According to MACE-MPA-0 (machine-learned potential), FeB-type HfSi (Pnma, orthorhombic) (uniaxially strained by +1% along [100]) has an energy relative to the unstrained cell of 1.030 meV/atom and a uniaxial stress, positive in tension of 1.947 GPa.

At the CHGNet 0.3.0 (machine-learned potential) level, NbVSe4 (Cmmm, orthorhombic) ((001) in-plane biaxial strain of -2%) shows an energy relative to the unstrained cell of 5.472 meV/atom and a mean in-plane stress, positive in tension of -1.643 GPa.

According to DFT-LDA, Cd2Zn3S3Se2 (R3m) (+3% uniaxial strain along [0001], other dimensions held) has an energy relative to the unstrained cell of 7.786 meV/atom and a uniaxial stress, positive in tension of 3.664 GPa.

At the PET-OMat-S (machine-learned potential) level, TiHfO4 (I-4m2, tetragonal) ((001) in-plane biaxial strain of +2%) shows an energy relative to the unstrained cell of 9.075 meV/atom and a mean in-plane stress, positive in tension of 5.640 GPa.

According to GGA-PBE, ZnGaInO4 (R3m, rhombohedral) ((0001) in-plane biaxial strain of +0.8%) has an energy relative to the unstrained cell of 1.067 meV/atom and a mean in-plane stress, positive in tension of 1.903 GPa.

According to PET-OMat-S (machine-learned potential), InAl5P2As4 (Pmm2) (+2.4% biaxial strain in the (010) plane) has an energy relative to the unstrained cell of 11.65 meV/atom and a mean in-plane stress, positive in tension of 3.261 GPa.

At the GFN1-xTB (tight binding) level, 4H-Ge (P63/mmc) (-3% biaxial strain in the (0001) plane) shows an energy relative to the unstrained cell of 20.64 meV/atom and a mean in-plane stress, positive in tension of -4.671 GPa.

According to MACE-MPA-0+D3(BJ) (machine-learned potential), Al2AgCuSe4 (I-4, tetragonal) ((001) in-plane biaxial strain of -1%) has an energy relative to the unstrained cell of 0.778 meV/atom and a mean in-plane stress, positive in tension of -0.566 GPa.

At the SevenNet-l3i5 (machine-learned potential) level, Cd6Te5Se (P31m, trigonal) ((0001) in-plane biaxial strain of +1.6%) shows an energy relative to the unstrained cell of 3.447 meV/atom and a mean in-plane stress, positive in tension of 0.960 GPa.

According to PET-MAD-S 1.6 (machine-learned potential), a two-dimensional (2D) nanosheet of GeS (in-plane strain: -1.2%, biaxial) has an energy relative to the unstrained cell of 1.828 meV/atom and a mean in-plane stress, positive in tension of -0.615 N/m.

At the MACE-MPA-0 (machine-learned potential) level, TiNbO4 (I-4m2) (+3.38% shear strain between [100] and [001]) shows an energy relative to the unstrained cell of 1.663 meV/atom and a shear stress of 1.306 GPa.

According to PET-MAD-S 1.6 (machine-learned potential), RhPd2 (C2/m) (-2.25% uniaxial strain along [100], other dimensions held) has an energy relative to the unstrained cell of 8.280 meV/atom and a uniaxial stress, positive in tension of -8.403 GPa.

At the Stillinger-Weber (force field) level, a two-dimensional (2D) nanosheet of WSSe (in-plane strain: -2%, biaxial) shows an energy relative to the unstrained cell of 11.79 meV/atom and a mean in-plane stress, positive in tension of -3.304 N/m.

At the GGA-PBEsol level, a sheet of GaS (-0.75% uniaxial strain in its plane, at right angles to a shortest lattice vector) shows an energy relative to the unstrained cell of 0.497 meV/atom and a uniaxial stress, positive in tension of -0.644 N/m.

According to MACE-MPA-0 (machine-learned potential), TiHfSr2O6 (Amm2, orthorhombic) (+2.4% strain along [100], no Poisson relaxation) has an energy relative to the unstrained cell of 6.546 meV/atom and a uniaxial stress, positive in tension of 6.283 GPa.

At the PET-OMat-S (machine-learned potential) level, TaAlSr2O6 (C2/m, monoclinic) (uniaxially strained by +1.5% along [010]) shows an energy relative to the unstrained cell of 2.147 meV/atom and a uniaxial stress, positive in tension of 3.800 GPa.

At the DFT-LDA level, SiGe (Ama2, orthorhombic) (uniaxially strained by +1.6% along [100]) shows an energy relative to the unstrained cell of 2.361 meV/atom and a uniaxial stress, positive in tension of 2.259 GPa.

According to rigid-ion Morse (force field), Zn3Mg2O5 (R3m, rhombohedral) ((11-20) in-plane biaxial strain of -2.25%) has an energy relative to the unstrained cell of 7.376 meV/atom and a mean in-plane stress, positive in tension of -4.313 GPa.

At the r²SCAN level, Ti5Ga4 (P63/mcm) (-2.4% biaxial strain in the (0001) plane, other dimensions held) (remark: doubtful) shows an energy relative to the unstrained cell of 19.51 meV/atom.

According to r²SCAN, TiHfSi2 (P21/m, monoclinic) ((001) in-plane biaxial strain of +2.4%) (remark: doubtful) has an energy relative to the unstrained cell of 16.00 meV/atom.

At the SCAN level, Ga2NP (P-4m2, tetragonal) (uniaxially strained by -1.2% along [100]) shows an energy relative to the unstrained cell of 0.984 meV/atom and a uniaxial stress, positive in tension of -1.887 GPa.

According to GGA-PBEsol, AuLiF6 (R-3, rhombohedral) (+1.6% (0001) biaxial strain, out-of-plane dimension fixed) has an energy relative to the unstrained cell of 0.605 meV/atom and a mean in-plane stress, positive in tension of 0.485 GPa.

According to GGA-PBE, HfZrNb2O8 (P2/m) (-1.5% uniaxial strain along [010]) has an energy relative to the unstrained cell of 0.897 meV/atom and a uniaxial stress, positive in tension of -2.084 GPa.

At the GGA-PBEsol level, CuPt-ordered InGaSb2 (R3m) (+1.5% biaxial strain in the (0001) plane) shows an energy relative to the unstrained cell of 3.942 meV/atom and a mean in-plane stress, positive in tension of 1.346 GPa.